Simulation summary

ordered In₀.₂Ga₀.₄Al₀.₄As in Imm2 was studied in GGA-PBEsol, where its mean electron mass equals 0.05 electron masses.
P2Se in P21/m was studied in rSCAN (remark: doubtful: the gap is so narrow that the bands may be inverted), where its mean electron mass equals 0.21 electron masses.
Rb₂AsBr₅ in I4mm was studied in GGA-PBEsol, where its mean electron mass equals 0.64 electron masses.
Within GGA-PBEsol, ordered Ga₀.₅Al₀.₅BP₂ in Cm is found to have a mean electron mass of 0.37 electron masses.
MgBe₂Se₂S in Cc was studied in optB86b-vdW, where its mean electron mass equals 0.39 electron masses.
ordered KMg₀.₅Cd₀.₅Bi in P4̄m2 was studied in rMGGAC, where its mean electron mass equals 0.12 electron masses.
ordered LiBeP₀.₅As₀.₅ in P4mm was studied in PBEsol+D3, where its mean electron mass equals 0.29 electron masses.
rubidium pentafluoroantimonate in Cmcm was studied in BEEF-vdW, where its mean electron mass equals 1.11 electron masses.
SrMgS₂O₈ in P3̄m1 was studied in r²SCAN, where its mean electron mass equals 0.53 electron masses.
Within GGA-PBEsol, InTiF5 in Imm2 (remark: doubtful) is found to have a mean electron mass of 3.18 electron masses.
ordered Mg₀.₂₅Cd₀.₇₅Se₀.₂₅Te₀.₇₅ in Amm2 was studied in DFT-LDA, where its mean electron mass equals 0.07 electron masses.
Within mBJ, MgLaAgP₂ in P3m1 is found to have a mean electron mass of 0.76 electron masses.
BaGeF₄ in Amm2 was studied in GGA-PBEsol, where its mean electron mass equals 0.64 electron masses.
Within r²SCAN, MgNiO₂ in Pmmm is found to have a mean electron mass of 1.16 electron masses.
Zn₂As₃Br in C2/c was studied in DFT-LDA, where its mean electron mass equals 0.26 electron masses.
Within rVV10, Sr2SnPbBr8 in C2/m is found to have a mean electron mass of 0.67 electron masses.
LiBeP in P4/nmm (-0.75% uniaxial strain along [001]) was studied in DFT-LDA, where its mean electron mass equals 0.34 electron masses.
CdAsO₂Cl in P2₁/m was studied in OFR2, where its mean electron mass equals 0.78 electron masses.
YGaCO in R3̄m was studied in GGA-PBEsol, where its mean electron mass equals 0.53 electron masses.
Zn3CdAl4As4O4 in P1 was studied in r2SCAN+rVV10, where its mean electron mass equals 0.16 electron masses.
Within r2SCAN+D3(BJ), Ca2Zn2SeS3 in C2 is found to have a mean electron mass of 0.28 electron masses.
Within GGA-PBEsol, Ag₂MgSnS₃Se in Cm (remark: doubtful: the gap is so narrow that the bands may be inverted) is found to have a mean electron mass of 0.09 electron masses.
PdTl2Br6 in Fm-3m was studied in BLYP, where its mean electron mass equals 0.47 electron masses.
K3H2F in Immm was studied in r2SCAN+D3(BJ), where its mean electron mass equals 0.70 electron masses.